DFT results

Q: What does PET-MAD-S 1.6 (machine-learned potential) give for Ca4P2BrI [R-3m, #166]?
A: The V/N is 28.5 Å3/atom.

Task: estimate the TPSSh result for beta-CuCNS [P63mc, #186].
Answer: strong-absorption onset (α = 10 μm⁻¹) 3.930 eV, reflectance at 589 nm 15.04 %, refractive index at a wavelength of 589 nm 2.267, extinction coefficient at 589 nm 0.000, refractive index at a wavelength of 193 nm 1.482 and extinction coefficient at 193 nm 1.071

Task: estimate the r²SCAN result for V4WC4N [R-3m, #166] (lattice fixed to that of Ti4WC4N).
Answer: ⟨dNN⟩ 2.140 Å and average distance from the V site to its 6 nearest neighbors 2.148 Å

Task: estimate the PBEsol result for Sr3RuFe2O9 [P4/mmm, #123].
Answer: electronic DOS in a window of about ±0.4 eV centered on the Fermi energy 0.414 states/eV per atom, spin polarization around the Fermi energy -14.81 % and largest atomic spin magnetic moment 2.859 Bohr magnetons

Q: What does PBEsol give for Cd3Zn2STe4 [R3m, #160]?
A: The V/N is 29.8 Å3/atom.

Task: estimate the HSE06+D3 result for C12H10Cl2HgN2O4 [P-1, #2] (ε_biax = -1.5% in the (001) plane).
Answer: theoretical band gap 3.69 eV

Q: What does PBEsol give for Sr2PdLiAs2 [P-6m2, #187]?
A: The formation energy per atom is -0.98 eV per atom.

Task: estimate the r²SCAN result for MoCu2B4 [Immm, #71].
Answer: maximum distance from Cu to its first-shell neighbors 2.320 Å

Q: What does HSEsol give for Rh5Ni [Cmmm, #65]?
A: The theoretical band gap is 0.00 eV.

Task: estimate the PBEsol result for Fe2In3 [P-3m1] (-1% biaxial strain in the (0001) plane).
Answer: magnetic moment 0.85 μ_B/atom

Task: estimate the r²SCAN result for Ba2HfOS3 [Immm, #71] (ε_biax = -1% in the (001) plane).
Answer: E_strained − E_unstrained 3.371 meV atom⁻¹ and mean biaxial stress (tension positive) -2.155 GPa

Q: What does PBEsol give for RuFeP4 [P2/m]?
A: The V/N is 13.3 Å3/atom.